{"formula": "LaAu11Zn", "sg": "C2/m, No. 12", "xc": "r2SCAN meta-GGA", "avg. Bader charge (La) [e]": 1.82, "avg. Bader charge (Au) [e]": -0.23, "avg. Bader charge (Zn) [e]": 0.66}
{"formula": "LaSc2S3", "sg": "P-3m1", "xc": "r2SCAN meta-GGA", "avg. Bader charge (La) [e]": 1.36, "avg. Bader charge (Sc) [e]": 1.68, "avg. Bader charge (S) [e]": -1.57}
{"formula": "BiZnF6", "sg": "R-3", "xc": "r2SCAN meta-GGA", "avg. Bader charge (Bi) [e]": 2.57, "avg. Bader charge (Zn) [e]": 1.60, "avg. Bader charge (F) [e]": -0.70}
{"formula": "Y6AuIn5", "sg": "Cmmm, No. 65", "xc": "r2SCAN meta-GGA", "avg. Bader charge (Y) [e]": 1.49, "avg. Bader charge (Au) [e]": -1.83, "avg. Bader charge (In) [e]": -1.42}
{"formula": "LaRhBi", "sg": "P-62m, No. 189", "xc": "r2SCAN meta-GGA", "avg. Bader charge (La) [e]": 1.43, "avg. Bader charge (Rh) [e]": -1.04, "avg. Bader charge (Bi) [e]": -0.39}
{"formula": "FrAg3S2", "sg": "P-3m1, No. 164", "xc": "r²SCAN+rVV10", "avg. Bader charge (Fr) [e]": 0.82, "avg. Bader charge (Ag) [e]": 0.22, "avg. Bader charge (S) [e]": -0.75}
{"formula": "Mg6Al7", "sg": "R-3m, No. 166", "xc": "r2SCAN meta-GGA", "avg. Bader charge (Mg) [e]": 1.34, "avg. Bader charge (Al) [e]": -1.10}
{"formula": "Cs3TlW2S8", "sg": "P-3m1, No. 164", "xc": "r²SCAN+rVV10", "avg. Bader charge (Cs) [e]": 0.85, "avg. Bader charge (Tl) [e]": 0.66, "avg. Bader charge (W) [e]": 1.84, "avg. Bader charge (S) [e]": -0.86}
{"formula": "Mg4RhPt3", "sg": "P4/mmm, No. 123", "xc": "r2SCAN meta-GGA", "avg. Bader charge (Mg) [e]": 1.62, "avg. Bader charge (Rh) [e]": -1.57, "avg. Bader charge (Pt) [e]": -1.63}
{"formula": "TiVGe", "sg": "I4/mmm", "xc": "r2SCAN meta-GGA", "avg. Bader charge (Ti) [e]": 1.27, "avg. Bader charge (V) [e]": 0.45, "avg. Bader charge (Ge) [e]": -1.72}
{"formula": "YbCu4Ag", "sg": "F-43m, No. 216", "xc": "r2SCAN meta-GGA", "avg. Bader charge (Yb) [e]": 1.39, "avg. Bader charge (Cu) [e]": -0.26, "avg. Bader charge (Ag) [e]": -0.36}
{"formula": "LaPdCd", "sg": "P-62m", "xc": "r2SCAN meta-GGA", "avg. Bader charge (La) [e]": 1.43, "avg. Bader charge (Pd) [e]": -1.19, "avg. Bader charge (Cd) [e]": -0.25}
{"formula": "C22H16Cd3N30S6", "sg": "P-1, No. 2", "xc": "r²SCAN+rVV10", "avg. Bader charge (Cd) [e]": 1.32, "avg. Bader charge (C) [e]": 0.93, "avg. Bader charge (N) [e]": -0.95, "avg. Bader charge (H) [e]": 0.19, "avg. Bader charge (S) [e]": 0.17}
{"formula": "tetragonal pentaerythritol (C5H12O4)", "xc": "r²SCAN+rVV10", "avg. Bader charge (C) [e]": 0.41, "avg. Bader charge (H) [e]": 0.23, "avg. Bader charge (O) [e]": -1.21}
{"formula": "Tl3(SeH)4", "sg": "P-1, No. 2", "xc": "r²SCAN+rVV10", "avg. Bader charge (Tl) [e]": 0.56, "avg. Bader charge (H) [e]": -0.10, "avg. Bader charge (Se) [e]": -0.32}
{"formula": "AgPaSe3", "sg": "C2/m, No. 12", "xc": "r²SCAN+rVV10", "avg. Bader charge (Ag) [e]": 0.39, "avg. Bader charge (Pa) [e]": 2.13, "avg. Bader charge (Se) [e]": -0.84}
{"formula": "La2RhGa2", "sg": "C2/m", "xc": "r2SCAN meta-GGA", "avg. Bader charge (La) [e]": 1.35, "avg. Bader charge (Rh) [e]": -1.28, "avg. Bader charge (Ga) [e]": -0.71}
{"formula": "V2FeRu", "sg": "P4/mmm, No. 123", "xc": "r2SCAN meta-GGA", "avg. Bader charge (V) [e]": 0.94, "avg. Bader charge (Fe) [e]": -0.69, "avg. Bader charge (Ru) [e]": -1.20}
{"formula": "Y3In2Al", "sg": "Cmmm, No. 65", "xc": "r2SCAN meta-GGA", "avg. Bader charge (Y) [e]": 1.38, "avg. Bader charge (In) [e]": -1.34, "avg. Bader charge (Al) [e]": -1.44}
{"formula": "Rh6In5Ga", "sg": "Cmmm, No. 65", "xc": "r2SCAN meta-GGA", "avg. Bader charge (Rh) [e]": -0.68, "avg. Bader charge (In) [e]": 0.70, "avg. Bader charge (Ga) [e]": 0.57}
{"formula": "LiZnF4", "sg": "P2_1/c, No. 14", "xc": "r2SCAN meta-GGA", "avg. Bader charge (Li) [e]": 0.92, "avg. Bader charge (Zn) [e]": 1.74, "avg. Bader charge (F) [e]": -0.67}
{"formula": "Ba2Ag3InBi4", "sg": "P-4m2", "xc": "r²SCAN+rVV10", "avg. Bader charge (Ba) [e]": 1.33, "avg. Bader charge (Ag) [e]": -0.28, "avg. Bader charge (In) [e]": 0.15, "avg. Bader charge (Bi) [e]": -0.49}
{"formula": "ScZr3In4", "sg": "P4/mmm, No. 123", "xc": "r2SCAN meta-GGA", "avg. Bader charge (Sc) [e]": 1.23, "avg. Bader charge (Zr) [e]": 0.87, "avg. Bader charge (In) [e]": -0.96}
{"formula": "Pd6Zn3In", "sg": "P21/m", "xc": "r2SCAN meta-GGA", "avg. Bader charge (Pd) [e]": -0.37, "avg. Bader charge (Zn) [e]": 0.50, "avg. Bader charge (In) [e]": 0.73}